DFT results

With HSE06, we obtain for SrTi₃O₇ (No. 11) an onset of strong absorption (10 per μm) of 4.889 eV, a reflectance at 589 nm of 13.98 %, a refractive index at 589 nm of 2.194, an extinction coefficient at 589 nm of 0.000, a refractive index at 193 nm of 2.181 and an extinction coefficient at 193 nm of 1.565. With LDA, we obtain for β-BeO an onset of strong absorption (10 per μm) of 7.978 eV, a reflectance at 589 nm of 7.297 %, a refractive index at 589 nm of 1.740, an extinction coefficient at 589 nm of 0.000, a refractive index at 193 nm of 1.932 and an extinction coefficient at 193 nm of 0.000. As measured, BeO (bromellite (wurtzite type), P63mc) has a refractive index of 1.719 (at 589 nm).